DFT results

1. bare Mo(110), reaction [C4H7O]* + Mo(CO)6 → [C4H7O]Mo(CO)5* + CO at a full inhibitor layer of butanal (bound by butanal → C4H7O* + ½ H2; 5.9 per nm²), less one molecule per cell,, 1.54 nm² cell, gas at 10 Pa: transition-state theory on optB88-vdW//r2SCAN+rVV10 (remark: not checked against measurements; a higher saddle may lie on the way; an unconfirmed saddle; the separated products may be too high; with estimated vibrations) common logarithm of the net per-site reaction rate in s⁻¹ at 150 °C, competition from other reactions ignored -26.5, common logarithm of the net per-site reaction rate in s⁻¹ at 250 °C, competition from other reactions ignored -22.1, common logarithm of the net per-site reaction rate in s⁻¹ at 350 °C, competition from other reactions ignored -19.1
2. dried a-SiO2 with strained, exposed Si sites and 1.4 free OH/nm², GeCl4 adsorbed, lateral cell area: 1.45 nm²: transition-state theory on rev-vdW-DF2//r2SCAN+rVV10 (remark: not checked against measurements; one patch of a glass that a learned potential made; the slab has a lower form) molecular desorption activation energy from the local Arrhenius slope at 250 °C 0.37 eV, base-10 logarithm of the rate constant for desorption of the intact molecule in s⁻¹ at 150 °C 11.5, base-10 logarithm of the rate constant for desorption of the intact molecule in s⁻¹ at 250 °C 12.4, base-10 logarithm of the rate constant for desorption of the intact molecule in s⁻¹ at 350 °C 12.9
3. amorphous InGaZnO4, Zn atom (bonded to 4 O; 2.98 Å from the defect) at interstitial H (charge -1; as a hydroxyl; nearest metals Ga at 2.5 Å, Ga at 2.5 Å, Zn at 2.6 Å, Zn at 3.0 Å and In at 3.3 Å): r2SCAN (remark: such values missed their lab check; a learned potential made the glass; it may ionize in a larger cell; metals trap two of the electrons, and in HSE06 such forms are almost never as stable as charge +1; includes a lasting rearrangement of the glass) nuclear quadrupole coupling constant C_Q of ⁶⁷Zn 16.5 MHz, asymmetry parameter η of the electric field gradient tensor 0.56
4. silicon, B on a lattice site (B_Si), ground-state structure at each charge state q: HSE06 shift of the defect formation energy on -1.5% hydrostatic volume change, q = -1, Fermi level pinned at the valence band maximum -172 meV, shift of the defect formation energy on +1.5% hydrostatic volume change, q = -1, Fermi level pinned at the valence band maximum 164 meV, formation energy at -2% (001) biaxial strain relative to the unstrained crystal, charge state -1, Fermi level at the valence band maximum -386 meV, formation energy at +2% (001) biaxial strain relative to the unstrained crystal, charge state -1, Fermi level at the valence band maximum 105 meV, change in defect formation energy at -1% strain under uniaxial stress along [110], charge state -1, Fermi level at the VBM -140 meV, change in defect formation energy at +1% strain under uniaxial stress along [110], charge state -1, Fermi level at the VBM 26 meV
5. OH adsorbed on N/Ti-terminated TiN(100), simulation cell of 1.07 nm² in the surface plane: r2SCAN+rVV10//rev-vdW-DF2 (remark: not checked against measurements) integral formation energy per adsorbate at 12.1 nm⁻², H2O(g)/H2(g) references -1.05 eV
6. cubic iridium in Fm-3m, free-standing (100) nanofilm (thickness 2.31 nm), 12 monolayers, 300 K, transport along [001]: PBEsol on rescaled r2SCAN geometries (remark: not checked against measurements) width-normalized ballistic conductance at ΔE_F = -0.2 eV 48.5 G₀/nm, width-normalized ballistic conductance at ΔE_F = -0.1 eV 48.5 G₀/nm, width-normalized ballistic conductance at ΔE_F = +0.1 eV 51.9 G₀/nm, width-normalized ballistic conductance at ΔE_F = +0.2 eV 52.3 G₀/nm
7. bare Ru(0001), N atom (in NH; bonded to H, and to 3 Ru of the surface) of the adsorbed product of the step NH2* → NH* + H* (earlier: NH2 is adsorbed alone), coverage 0.99 per nm²: r2SCAN+rVV10 (remark: the product may have lower forms) r(N-H) 1.02 angstrom, minimum N–Ru bond distance to the substrate 2.00 angstrom, max. N-Ru bond length (adsorbate-substrate) 2.01 angstrom, height along the surface normal, measured from the adsorbate-free slab's topmost heavy atom 1.2 angstrom
8. AlN in the NaCl (B1) structure containing 4.17% dysprosium on the metal sites, 0 GPa, Al46Dy2N48 quasirandom supercell, single configuration: r2SCAN+rVV10 cell volume per cation 17.07 Å^3
9. aqueous conversion of [Hg(NO3)(H2O)5]⁺ (octahedral, singlet, ligand bound by 1 O) to [Hg(NO3)(H2O)4]⁺ (octahedral, singlet, ligand bound by 2 O), balanced by liquid water; ligand, in any protonation state: nitrate: LC-ωPBE-D3(BJ)/SMD//B3LYP-D4 with no outer waters (remark: not checked against measurements) change in standard Gibbs free energy at 25 °C -12.5 kJ mol⁻¹
10. hydroxylated m-HfO2(-111) with 2.3 terminal and 2.3 bridging OH groups per nm², band of the antisymmetric deformation of CH3 bonded to C (2 modes per cell) at the reacting site after the step OH* + EtSH → SEt* + H2O, lateral cell size 1.3 nm²: PBEsol (remark: not checked against measurements; the product may have lower forms; rough, from few k-points) infrared intensity per cell, sum of the two in-plane polarizations 7.8 km/mol
11. Al(N(CH3)3) adsorbed on Al-terminated Al3Ta(110): optB88-vdW//rev-vdW-DF2 (remark: the same calculation in rev-vdW-DF2 missed its lab check) formation energy (reference phases: Al(s), CH4(g), NH3(g), H2(g)) 2.17 eV
12. clean NiAl(110) slab, N atom (bonded to 2 H, and to Al and Ni of the surface) of intact adsorbed NH2, adsorbate coverage of 1.08 per nm²: PBEsol ΔSCF on r2SCAN+rVV10 geometries (remark: its lab check passed, but had no case like this) nitrogen 1s electron binding energy below the Fermi level after calibration against a single experimental peak 398.12 eV
13. the aqueous cleavage of the Si-O bond of Si(OH)3-OB(OH)2 (a cluster model of borosilicate glass) by F⁻, 3 further explicit waters, etchant at 1 mol/L, associative path: DLPNO-CCSD(T)/CBS//B3LYP-D4 plus ωB97M-V/SMD solvation (remark: this method missed its lab check) Gibbs free energy of association of the separated reactants into the reactant complex at 25 °C 12.0 kJ mol⁻¹, Gibbs free energy of the first transition state (Si-F bond formation) relative to the separated reactants at 25 °C 37.7 kJ mol⁻¹, free energy of the adduct intermediate relative to the isolated reactants at 25 °C 8.7 kJ mol⁻¹, ΔG(isolated reactants → transition state 2) for cleavage of the Si–O bond at 25 °C 46.4 kJ mol⁻¹, free energy of the product complex with respect to the isolated reactants at 25 °C 14.4 kJ mol⁻¹
14. amorphous indium gallium zinc oxide with an atomic ratio of In:Ga:Zn = 2:1:2, In atom (with a share of the trapped electrons; neighbours O at 2.16, 2.17, 2.20 and 2.25 Å; H at 2.32 Å; nearest metal In at 2.88 Å; 2.04 Å from the defect) at an O vacancy holding one H (charge -1; as H on metal; the missing O was bonded to 2 In, 1 Ga and 1 Zn; nearest metals Zn at 1.9 Å, In at 2.0 Å, In at 2.5 Å, Ga at 2.6 Å and Zn at 3.2 Å): r2SCAN (remark: a learned potential made the glass; metals trap two of the electrons, and in HSE06 such forms are almost never as stable as charge +1) change in atomic-sphere s occupancy Δn_s (same atom, with the defect minus without) 0.10
15. amorphous indium gallium zinc oxide with an atomic ratio of In:Ga:Zn = 1:1:2, Zn atom (neighbours O at 1.83, 1.93 and 2.02 Å; nearest metal Zn at 2.65 Å; 6.43 Å from the defect) at an O vacancy holding one H (charge 0; as H on metal; the missing O was bonded to 1 In, 1 Ga and 2 Zn; nearest metals Zn at 1.9 Å, Ga at 2.0 Å, In at 2.1 Å, Zn at 2.3 Å and Zn at 3.4 Å): r2SCAN (remark: not checked against measurements; a learned potential made the glass; it may ionize in a larger cell; the isotropic part lacks core polarization; this form is never the stable one in HSE06) Fermi contact term a_iso for ⁶⁷Zn 21.1 MHz, smallest-magnitude principal component of the zinc-67 hyperfine interaction 17.3 MHz, ⁶⁷Zn HFC tensor principal value of intermediate magnitude 20.3 MHz, ⁶⁷Zn hyperfine principal value (largest in magnitude) 25.6 MHz
16. amorphous Si3N4 with surface densities of 4.3 NH2 and 4.3 NH per nm², reaction Mo(CO)6 → MoC6O6(NH2)* (in which the surface's Si-N bond parts, with what it took from the surface in brackets) at a full inhibitor layer of acetic acid (bound by AcOH + NH2* → C2H3O2* + NH3; 4.3 per nm²), A = 1.16 nm², P = 10 Pa: transition-state theory on HSE06-D3(BJ)//r2SCAN+rVV10 (remark: not checked against measurements; its edge-sharing tetrahedra may be unusually reactive; one patch of a glass that a learned potential made; the slab has a lower form; with estimated vibrations) lg(k/s⁻¹) for the reaction starting from the adsorbed state, 250 °C -3.9